Calculated properties

Crystal  Space group  experimental value  Functional  Result
WCa₂O₅  No. 14  -  HSE06 hybrid DFT  high-frequency dielectric constant 3.94; RI 1.99; linear birefringence 0.038; normal-incidence reflectivity from ε∞ 0.109; high-frequency polarizability α∞ 12.1 Å³ per formula unit
Sr2VO4Cl  Pbcm  -  HSE06 hybrid DFT  high-frequency dielectric constant 3.05; RI 1.75; linear birefringence 0.030; normal-incidence reflectivity from ε∞ 0.074; high-frequency polarizability α∞ 13.7 Å³ per formula unit
La₄Sr₃O₉  No. 9  -  HSE06 hybrid DFT  high-frequency dielectric constant 3.96; RI 1.99; linear birefringence 0.010; normal-incidence reflectivity from ε∞ 0.110; high-frequency polarizability α∞ 30.9 Å³ per formula unit
samarium oxybromide  No. 129  -  HSE06 hybrid DFT  high-frequency dielectric constant 4.07; RI 2.02; linear birefringence 0.103; normal-incidence reflectivity from ε∞ 0.114; high-frequency polarizability α∞ 7.41 Å³ per formula unit
barium orthotellurate  No. 14  -  r2SCAN meta-GGA  high-frequency dielectric constant 3.70; lattice contribution to the static dielectric constant 12.4; RI 1.92; linear birefringence 0.018; normal-incidence reflectivity from ε∞ 0.100; high-frequency polarizability α∞ 19.3 Å³ per formula unit
Mo₂TiSr₃O₉  No. 5  -  r²SCAN+U and PBEsol+U  high-frequency dielectric constant 7.97; lattice contribution to the static dielectric constant 33.3; RI 2.82; linear birefringence 0.452; normal-incidence reflectivity from ε∞ 0.227; high-frequency polarizability α∞ 31.6 Å³ per formula unit
BaAl2(P2O7)2  P-1  -  HSE06 hybrid DFT  high-frequency dielectric constant 2.49; RI 1.58; linear birefringence 0.030; normal-incidence reflectivity from ε∞ 0.050; high-frequency polarizability α∞ 21.1 Å³ per formula unit
ZnSnO3  Pnma  -  HSE06 hybrid DFT  high-frequency dielectric constant 4.18; RI 2.04; linear birefringence 0.021; normal-incidence reflectivity from ε∞ 0.118; high-frequency polarizability α∞ 6.75 Å³ per formula unit
c-zirconium(IV) nitride  -  Zr3N4 (phase not stated): refractive index 3.2  HSE06 hybrid DFT  high-frequency dielectric constant 10.2; RI 3.19; linear birefringence 0.000; normal-incidence reflectivity from ε∞ 0.273; high-frequency polarizability α∞ 14.0 Å³ per formula unit
LuTiO3  Pnma  -  r²SCAN+U and HSE06  high-frequency dielectric constant 4.80; lattice contribution to the static dielectric constant 15.0; RI 2.19; linear birefringence 0.084; normal-incidence reflectivity from ε∞ 0.139; high-frequency polarizability α∞ 7.53 Å³ per formula unit
Mn4OF6  P42/nmc  -  r²SCAN+U and HSE06  high-frequency dielectric constant 2.65; lattice contribution to the static dielectric constant 8.83; RI 1.63; linear birefringence 0.013; normal-incidence reflectivity from ε∞ 0.057; high-frequency polarizability α∞ 11.2 Å³ per formula unit
Cs₃BP₂  No. 15  -  r²SCAN and r²SCAN+rVV10  high-frequency dielectric constant 4.29; lattice contribution to the static dielectric constant 4.22; RI 2.07; linear birefringence 0.355; normal-incidence reflectivity from ε∞ 0.122; high-frequency polarizability α∞ 27.0 Å³ per formula unit
ZnK₂Ge₂O₆  No. 20  -  r2SCAN meta-GGA  high-frequency dielectric constant 2.81; lattice contribution to the static dielectric constant 6.60; RI 1.68; linear birefringence 0.032; normal-incidence reflectivity from ε∞ 0.064; high-frequency polarizability α∞ 15.2 Å³ per formula unit
AgInW2O8  P2/c  -  HSE06 hybrid DFT  high-frequency dielectric constant 4.48; RI 2.12; linear birefringence 0.108; normal-incidence reflectivity from ε∞ 0.128; high-frequency polarizability α∞ 19.4 Å³ per formula unit
SrSbF7  P-1  -  r2SCAN meta-GGA  high-frequency dielectric constant 2.08; lattice contribution to the static dielectric constant 3.35; RI 1.44; linear birefringence 0.012; normal-incidence reflectivity from ε∞ 0.033; high-frequency polarizability α∞ 8.50 Å³ per formula unit
LiTcO₄·3H₂O  No. 186  -  HSE06 hybrid DFT  high-frequency dielectric constant 2.69; RI 1.64; linear birefringence 0.069; normal-incidence reflectivity from ε∞ 0.059; high-frequency polarizability α∞ 11.9 Å³ per formula unit
Ag2HgSiSe3S  Cm  -  r²SCAN and r²SCAN+rVV10  high-frequency dielectric constant 8.11; lattice contribution to the static dielectric constant 6.25; RI 2.85; linear birefringence 0.263; normal-incidence reflectivity from ε∞ 0.231; high-frequency polarizability α∞ 32.6 Å³ per formula unit
V2Fe3Ge2  R3m  -  r2SCAN meta-GGA  high-frequency dielectric constant 33.3; lattice contribution to the static dielectric constant 40.9; RI 5.77; linear birefringence 0.159; normal-incidence reflectivity from ε∞ 0.497; high-frequency polarizability α∞ 18.8 Å³ per formula unit
PbCo2(HPO4)(PO4)(OH)·H2O  P21/m  -  HSE06 hybrid DFT  high-frequency dielectric constant 3.19; RI 1.78; linear birefringence 0.043; normal-incidence reflectivity from ε∞ 0.079; high-frequency polarizability α∞ 19.3 Å³ per formula unit
La₂GeI₂  No. 164  -  HSE06 hybrid DFT  high-frequency dielectric constant 10.1; RI 3.18; linear birefringence 1.232; normal-incidence reflectivity from ε∞ 0.272; high-frequency polarizability α∞ 33.8 Å³ per formula unit
BaMg₃C₄O₁₂  No. 155  -  HSE06 hybrid DFT  high-frequency dielectric constant 2.63; RI 1.62; linear birefringence 0.153; normal-incidence reflectivity from ε∞ 0.056; high-frequency polarizability α∞ 18.3 Å³ per formula unit
Mn(SO2)2(AsF6)2  Fdd2  -  r²SCAN+U and HSE06  high-frequency dielectric constant 2.07; lattice contribution to the static dielectric constant 2.34; RI 1.44; linear birefringence 0.035; normal-incidence reflectivity from ε∞ 0.032; high-frequency polarizability α∞ 19.3 Å³ per formula unit
chalcopyrite zinc silicon nitride  -  ZnSiN2 (Pna21): refractive index 2.205 (film, at 676.4 nm, along c, TE max guided mode, assumed to be n_z)  HSE06 hybrid DFT  high-frequency dielectric constant 4.65; RI 2.16; linear birefringence 0.027; normal-incidence reflectivity from ε∞ 0.134; high-frequency polarizability α∞ 5.36 Å³ per formula unit
BiCaO₂Cl  No. 11  -  HSE06 hybrid DFT  high-frequency dielectric constant 3.65; RI 1.91; linear birefringence 0.138; normal-incidence reflectivity from ε∞ 0.098; high-frequency polarizability α∞ 11.1 Å³ per formula unit